When Fm-3m TiN(100) on top of Fm-3m Rb$_{2}$Se(111) is calculated with r2SCAN+rVV10 with HSE06 band edges (remark: this method failed a lab check: a barrier's change between two metals on one substrate), the electron barrier is 0.465 eV and the hole barrier is 2.17 eV. When ZnS(001) covered by RhGe is calculated with r2SCAN with HSE06 band edges (remark: this method failed a lab check: a barrier's change between two contacts on one III–V crystal; this method failed a lab check: a barrier's change between two nitrides or other such compounds on Si or Ge), the electron barrier is 1.61 eV and the hole barrier is 1.75 eV. When Fm-3m Ag(100) on top of Pnma SrZrO$_{3}$(010) is calculated with r2SCAN+rVV10 with HSE06 band edges (remark: this method failed a lab check: a barrier's change between two metals on one substrate), the electron barrier is 1.82 eV and the hole barrier is 3.48 eV. When Fm-3m Pt(111) on top of Pn-3m Cu$_{2}$O(110) is calculated with r2SCAN+rVV10 with HSE06 band edges (remark: this method failed a lab check: a barrier's change between two metals on one substrate), the electron barrier is 1.09 eV and the hole barrier is 0.862 eV.